First-principles data

| Formula | Symmetry | Functional | Result |
|---|---|---|---|
| BaSr2InO | P4/mmm | r²SCAN+rVV10 | barium electric field gradient (V_zz) -8.93 ×10²¹ V/m²; Ba-site field-gradient asymmetry parameter 0.38; magnitude of the Ba quadrupole coupling constant 51.0 MHz; highest-frequency Ba NQR line 26.1 MHz; strontium electric field gradient (V_zz) -9.44 ×10²¹ V/m²; Sr-site field-gradient asymmetry parameter 0.05 |
| SrRh(BO3)2 | R-3 | r2SCAN | mean atoms-in-molecules (AIM) basin volume for Sr 16.7 Å^3; mean atoms-in-molecules (AIM) basin volume for Rh 10.8 Å^3; mean atoms-in-molecules (AIM) basin volume for B 1.6 Å^3; mean atoms-in-molecules (AIM) basin volume for O 13.8 Å^3 |
| Sr3In8Sn3 | Immm | r2SCAN | wavelength of the dip in R(λ) 630 nm; R_min at the reflectivity dip 65 % |
| BiMg2VO6 | Pnma | r2SCAN | magnitude of the V quadrupole coupling constant 1.15 MHz; highest-frequency V NQR line 0.235 MHz |